| Crystal | Space group | System | Functional | Remark | Result |
|---|---|---|---|---|---|
| tetragonal NiAsO₄ | I4₁md, no. 109 | - | r²SCAN+U and HSE06 | - | strongest infrared line 528 cm-1; strongest infrared line's intensity 1090 km/mol; total infrared intensity 4250 km/mol; highest polar longitudinal frequency 784 cm-1 |
| tetragonal strontium oxyorthosilicate | I4/mcm, no. 140 | - | r2SCAN | without LO-TO splitting | highest zone-center phonon 943 cm-1 |
| cubic lead hafnium oxide | - | - | r2SCAN | has imaginary modes; without LO-TO splitting | highest zone-center phonon 568 cm-1 |
| tetragonal BaZnIn₂Sn | I4mm, no. 107 | - | PBEsol + SOC | - | plasma energy 3.3 eV; root mean square Fermi speed 0.73 ×10⁶ m/s; coupling weighted logarithmic mean phonon energy 8.8 meV; coupling weighted root mean square phonon energy 11 meV; lambda times mean square phonon energy 34 meV²; phonon energy below which half of lambda lies 8.9 meV |
| NZP-type TlZr₂(PO₄)₃ | - | - | r2SCAN | - | rms displacement along one axis at 0 K (Tl) 0.052 Å; rms displacement along one axis at 0 K (Zr) 0.033 Å; rms displacement along one axis at 0 K (P) 0.040 Å; rms displacement along one axis at 0 K (O) 0.064 Å |
| tetragonal AgHg₂InTe₄ | I4̄2m, no. 121 | - | HSE06 + SOC | - | undoped Seebeck coefficient (300 K) -338 μV/K; undoped Seebeck coefficient (600 K) -170 μV/K; undoped Seebeck coefficient (900 K) -119 μV/K |
| CaCoIrSi2 | I-4m2 | - | r2SCAN | - | resistivity at 300 K 12.0 μΩ cm |
| tetragonal Zr₂Pd₃Cu | P4mm, no. 99 | - | r2SCAN | - | phonon energy below which half of the resistivity at 77 K lies 11 meV |
| monoclinic Zn₄V₂O₉ | P2₁, no. 4 | - | r2SCAN | - | spontaneous polarisation 13.9 μC/cm²; switching barrier upper bound 7.3 meV/atom; polar well depth upper bound 5.0 meV/atom; ideal switching field upper bound 24.6 MV/cm; non-polar reference's energy above the crystal 5.1 meV/atom |
| monoclinic La₂YInO₆ | P2₁/c, no. 14 | p-type transport | HSE06 + SOC | - | Seebeck coefficient at 600 K (doping 1e+18 per cm³) 764 μV/K; Seebeck coefficient at 600 K (doping 1e+19 per cm³) 566 μV/K; Seebeck coefficient at 600 K (doping 1e+20 per cm³) 370 μV/K; Seebeck coefficient at 600 K (doping 1e+21 per cm³) 187 μV/K |
| orthorhombic Sr₅(BO₃)₃Br | C222₁, no. 20 | - | r2SCAN | - | elastic constant (C44) 27.9 GPa; elastic constant (C55) 9.1 GPa; elastic constant (C66) 29.6 GPa |
| triclinic Ni₃Mo₂O₈(SeO₃) | P1̄, no. 2 | - | r²SCAN+U | - | energy above hull 0.0 meV/atom; density 5.16 g/cm³ |